Calculated properties

interstitial H in a-InGaZnO4 at a reduced density of 5.53 g/cm³ (+1 charge state, hydroxyl O coordinated to Zn (1.96 Å), Ga (2.10 Å) and Zn (2.39 Å), H 2.21 Å from its second-nearest O) was studied in r²SCAN (remark: a learned potential made the glass; this method's wavenumbers just missed their lab check), where its calculated harmonic O-H stretch frequency equals 3607 cm^-1, its O-H bond length equals 0.972 Å and its q_Bader(H) equals 0.58 e.

Within r2SCAN+rVV10 on rescaled r2SCAN geometries, the O–vacancy complex in Ru [P6_3/mmc] (equilibrated vacancies, P_O2 = 1 bar, provided no compound phase forms) (remark: not checked against measurements) is found to have a common logarithm of the equilibrium O-to-host atom ratio in solid solution at 100 °C of -23.9, a common logarithm of the equilibrium O-to-host atom ratio in solid solution at 400 °C of -15.2 and a common logarithm of the equilibrium O-to-host atom ratio in solid solution at 800 °C of -11.1.

Within scalar-relativistic r2SCAN, the silicon–germanium neutral-atom pair in isolation (lowest-lying state found, measured from the free-atom dissociation limit) (remark: not checked against measurements) is found to have a pair interaction energy at an interatomic distance of 0.2 Å of 8528.5 eV, a pair interaction energy at an interatomic distance of 0.25 Å of 5338.7 eV, a pair interaction energy at an interatomic distance of 0.3 Å of 3481.7 eV, a pair interaction energy at an interatomic distance of 0.35 Å of 2346.6 eV, a pair interaction energy at an interatomic distance of 0.4 Å of 1641.2 eV and a pair interaction energy at an interatomic distance of 0.45 Å of 1189.8 eV.

Within ωB97M-V/SMD//B3LYP-D4 with no outer waters, [Ru(C2O4)(H2O)4]^+ + C2O4^2- = [Ru(C2O4)2(H2O)2]^- + 2 H2O (aqueous) (ligand, in any protonation state: oxalate) (remark: this method missed its lab check; the method's mean absolute error on like measurements is 8.1 log units) is found to have a log10 of the association constant at 25 °C of 20.0 and a standard-state reaction Gibbs free energy (25 °C) of -114.1 kJ/mol.

the gas-phase protolysis Rh(acac)(cod) + HI → Rh(cod)I + Hacac (Hacac: acetylacetone (enol), acac: acetylacetonate, cod: 1,5-cyclooctadiene) was studied in transition-state theory with Eckart tunneling on PW6B95-D3(BJ)//ωB97X-D3(BJ) (remark: the same calculation in ωB97M-V missed its lab check on rates), where its log10 of the high-pressure-limit rate constant (cm³ molecule⁻¹ s⁻¹) at 100 °C equals -15.7, its log10 of the high-pressure-limit rate constant (cm³ molecule⁻¹ s⁻¹) at 200 °C equals -15.4, its log10 of the high-pressure-limit rate constant (cm³ molecule⁻¹ s⁻¹) at 300 °C equals -15.2 and its log10 of the high-pressure-limit rate constant (cm³ molecule⁻¹ s⁻¹) at 400 °C equals -15.0.

Within harmonic transition-state theory on RPBE//rev-vdW-DF2, SiFN(CH3)2* decomposition to N(CH3)2* + SiF* on an Ni-terminated δ-Ni2Si(100) slab with axes labelled so that b < a < c is found to have a log10(kf/s⁻¹) at 200 °C of 0.2, a log10(kf/s⁻¹) at 300 °C of 2.4, a log10(kf/s⁻¹) at 400 °C of 4.1 and a log₁₀(k_−1/s⁻¹), reverse step, per site with θ = 1 for each reacting adsorbate, T = 300 °C of 5.6.

Within r2SCAN+rVV10, the reaction [C2H3O2]* + MoO2Br2 → Br* + [C2H3O2]MoO2Br at a full inhibitor layer of acetic acid (bound by AcOH + OH* → C2H3O2* + H2O; 3.4 per nm²) on amorphous SiO2 with 4.1 OH per nm² (1.45 nm² cell) (remark: not checked against measurements; one patch of a glass that a learned potential made; the by-product is still bonded; the slab has a lower form) is found to have an energy change on going from the separated reactants to an intermediate that retains the by-product of 0.51 eV.

Within ωB97X-D3(BJ), gaseous AlH(NiPr2)⁺ (singlet, cation of: (diisopropylamido)hydridoaluminium) is found to have a ZPE correction of 5.508 eV.

Within scalar-relativistic PBE0, the chlorine–selenium neutral-atom pair in isolation (lowest-lying state found, measured from the free-atom dissociation limit) (remark: not checked against measurements) is found to have a pair interaction energy at an interatomic distance of 0.5 Å of 1138.0 eV, a pair interaction energy at an interatomic distance of 0.6 Å of 626.1 eV, a pair interaction energy at an interatomic distance of 0.7 Å of 373.4 eV, a pair interaction energy at an interatomic distance of 0.8 Å of 238.6 eV, a pair interaction energy at an interatomic distance of 0.9 Å of 157.3 eV and a pair interaction energy at an interatomic distance of 1 Å of 104.0 eV.

Ru single atom on free-standing 1L h-BN with a four-atom vacancy cluster (one N plus three neighbours) whose 6 rim atoms are substituted by O was studied in r2SCAN+rVV10 (remark: this method missed its lab check), where its E_bind at the most favourable binding site, free-atom reference, positive when bound equals 0.74 eV, its energy at the most stable site relative to bulk Ru equals 5.94 eV and its relative energy of the deepest site (zero: adatom on pristine sheet) equals 0.15 eV.

Within r2SCAN-D4//ωB97X-D3(BJ), the gas-phase dissociative ionization e⁻ + MoCl2(OMe) → MoCl2⁺ + OCH3 + 2 e⁻ (remark: not checked against measurements) is found to have a minimum energy thermochemically required for the reaction at 0 K of 12.30 eV.

the indium–lanthanum neutral-atom pair in isolation (lowest-lying state found, unrestricted orbitals) was studied in scalar-relativistic r2SCAN, where its ⟨S²⟩(R = 0.8 Å) equals 6.01, its ⟨S²⟩(R = 0.9 Å) equals 6.01, its ⟨S²⟩(R = 1 Å) equals 0.00, its ⟨S²⟩(R = 1.1 Å) equals 0.00, its ⟨S²⟩(R = 1.2 Å) equals 0.00 and its ⟨S²⟩(R = 1.3 Å) equals 0.00.

SiH3 adsorbed on Cu(111) (slab cell with a surface area of 0.9 nm²) was studied in rev-vdW-DF2, where its work function of the adsorbate-covered surface at 4.4 per nm² equals 4.91 eV, its q_Bader per adsorbate (average, 4.4 nm⁻²) equals -0.01 e, its work function of the adsorbate-covered surface at 5.5 per nm² equals 4.90 eV, its q_Bader per adsorbate (average, 5.5 nm⁻²) equals 0.01 e, its work function of the adsorbate-covered surface at 6.7 per nm² equals 4.82 eV and its q_Bader per adsorbate (average, 6.7 nm⁻²) equals 0.01 e.

Within HISS, oxygen vacancy in 3:1:1 amorphous In-Ga-Zn oxide (In:Ga:Zn cation ratio) (independent structural model 5 with 168 atoms) (remark: a learned potential made the glass; not checked against measurements) is found to have a CTL (+2/0) depth from the CBM, most stable site at each charge of 0.18 eV.

the SiF5(OH)²⁻ ion in water solution (octahedral coordination, spin singlet) was studied in B3LYP-D4/C-PCM with no outer waters, where its min. bond length (Si-F) equals 1.714 Å, its longest Si–F bond distance equals 1.729 Å and its Si–O distance to the hydroxido ligand equals 1.756 Å.

the elementary step Al(CH3)2BrCl* + TiBr3* → Ti(CH3)Br3* + Al(CH3)BrCl* on Al-terminated Al3Ti(110) was studied in rev-vdW-DF2 (remark: this method missed its lab check; the program warned about an electronic state; the saddle is only one stage's, and another may be higher; DFT didn't follow the whole path), where its activation energy relative to the separately adsorbed reactants equals 0.88 eV.

rock salt GaN with Lu on 4.17% of the cation sites (stress-free, one quasi-random Ga46Lu2N48 cell) was studied in PBEsol (remark: the same calculation in r2SCAN+rVV10 missed its lab check), where its energy relative to the wurtzite phase equals 786.2 meV per formula unit.

CH2CH* → C2H2* + H* on Rh(111) was studied in r2SCAN+rVV10//rev-vdW-DF2 (remark: the same calculation in rev-vdW-DF2 missed its lab check; the slab's lower magnetic state isn't used), where its activation energy (Ea) relative to the adsorbed reactant state equals 0.21 eV.

the lutetium nickel silicide LuNi2Si2 [I4/mmm] ((001) surface orientation, in-plane transport direction orthogonal to [100], no grain boundaries, purely diffuse surface scattering) was studied in r2SCAN + a Boltzmann size-effect model (remark: not checked against measurements; its bulk resistivity comes from a calculation that missed its lab check), where its resistivity of a 5 nm wide square wire at 295 K equals 47.2 μΩ·cm, its resistivity of a 10 nm wide square wire at 295 K equals 33.6 μΩ·cm and its resistivity of a 20 nm wide square wire at 295 K equals 26.8 μΩ·cm.

the gas-phase reaction MoCp2 + HOSiH2OSiH2OH → MoH(OSiH2OSiH2OH)Cp2 (second reactant: a molecular model of a pair of neighbouring silanols; surface modeled: silica) was studied in PBE0-D3(BJ)//ωB97X-D3(BJ) (remark: not checked against measurements; a proton relay through the neighboring OH wasn't searched, and can be far lower), where its activation enthalpy at 298 K relative to the separated reactants on the singlet surface equals 0.1 kJ/mol.

The reaction [C4H12NSi]* + Mo(CO)6 → [C4H12NSi]Mo(CO)5* + CO at a full inhibitor layer of bis(dimethylamino)dimethylsilane (bound by SiMe2(NMe2)2 + H* → SiC4H12N* + C2H7N; 1.8 per nm²) on a-Al2O3 (7.2 OH/nm²) (in-plane cell area 1.11 nm²) was studied in rev-vdW-DF2//r2SCAN+rVV10 (remark: not checked against measurements; one patch of a glass that a learned potential made; the slab has a lower form), where its energy of the adsorbed products relative to the separated reactants equals 0.50 eV and its reaction energy including product desorption, relative to the separated reactants equals 0.67 eV.

the aqueous conversion of [La(HO2)2(H2O)5]⁺ (distorted tricapped trigonal prismatic, singlet, ligand bound by 2 O and 2 OH, protonated at coordinated O ×2) to [La(HO2)2(H2O)4]⁺ (dodecahedral, singlet, ligand bound by 2 O and 2 OH, protonated at coordinated O ×2) (balanced by liquid water; ligand, in any protonation state: peroxide) was studied in r2SCAN-D4/SMD//B3LYP-D4 with no outer waters (remark: not checked against measurements), where its standard free energy change ΔG° at 25 °C equals -2.2 kJ/mol.

the gas-phase oxidative addition CuCl + SiH2Cl2 → Cu(SiH2Cl)Cl2 was studied in ωB97M-V on a saddle from the learned potential OrbMol-v2 (remark: not checked against measurements; DFT didn't confirm this saddle), where its electronic energy of the singlet transition state relative to the separated reactants equals 10.5 kJ/mol.

Within PBE0-D3(BJ) on r2SCAN+rVV10 geometries, the reaction Si-O + H2 → Si-H + H-O of one molecule with one Si-O bond in organosilica glass (SiCOH) with Si:CH3 = 3:1 (model composition Si30C10O55H30) (one representative site, d(Si–O) = 1.6 Å, ∠Si–O–Si = 164°, attacked Si bound to 4 O, leaving O to 2 Si) (remark: not checked against measurements; the glass is a bond-switching model) is found to have an energy of the pre-reaction complex relative to the gas-phase molecule and the bare glass of -0.07 eV.

the Σ9 (110) twist grain boundary in fcc Ir was studied in r²SCAN (remark: not checked against measurements; the cut leaves faces that lie above the crystal's plain ones), where its work of separation equals 4.54 J/m2.

interstitial H near the interface of SiO2 on Si0.75Ge0.25(110) strained to Si (host a-SiO2, depth from interface 2: 5.2 Å, bonded neighbors: 1 O at q = +1, 1 Si at q = -1) was studied in HISS (remark: one site in one model; shallow levels aren't counted; its depth differs with its charge), where its stable charge state q for EF anywhere in the Si0.75Ge0.25 band gap equals 1 e.

the gas-phase ion-pair formation e⁻ + SiOF(OH) → SiOF⁺ + OH⁻ + e⁻ was studied in B2GP-PLYP-D3(BJ)//ωB97X-D3(BJ) (remark: not checked against measurements), where its minimum energy thermochemically required for the reaction at 0 K equals 13.57 eV.

gaseous Pd(PF3)2 (name: bis(trifluorophosphine)palladium) was studied in ωB97M-V without VV10//ωB97X-D3(BJ) (remark: not checked against measurements), where its orientationally averaged static electronic polarizability equals 12.2 Å^3.

Within RPBE//rev-vdW-DF2, *MoO2 → *MoO + *O on Mo(110) predosed with oxygen to 10.7 atoms nm⁻² (slab cell with a surface area of 1.12 nm²) (remark: this method puts whole depositions too far uphill; the layer rearranges into a higher form than its reference, and a lower one may exist; an adsorbed state may be short-lived; the layer has a lower arrangement that the search missed) is found to have a ΔrE for separately adsorbed species of -0.38 eV.

Within HSE06, bixbyite In2O3 [Ia-3] is found to have a distance between O and its nearest In neighbour of 2.13 Å, an O–In stretching force constant for the nearest In atom of 5.9 eV/Å², an O–In distance to the 2nd nearest In atom of 2.18 Å, a bond-stretching force constant between oxygen and its 2nd closest indium atom of 4.2 eV/Å², an O–In distance (3rd nearest In atom) of 2.21 Å and an O–In bond-stretching force constant k (3rd closest In atom) of 3.4 eV/Å².

1,5-cyclooctadiene adsorbed as an adlayer on Pt(111) (1.69 nm² cell, cod: 1,5-cyclooctadiene) was studied in optB88-vdW//rev-vdW-DF2 (remark: not checked against measurements; at best metastable in rev-vdW-DF2; a forced packing, past saturation), where its average adsorption energy per adsorbate at a coverage of 4.7 nm⁻² (negative if bound) equals 0.28 eV.

the F-loss channel forming IrF4⁻ in DEA to gaseous IrF5 was studied in r2SCAN-D4//ωB97X-D3(BJ) (remark: not checked against measurements), where its minimum energy thermochemically required for the reaction at 0 K equals -1.64 eV.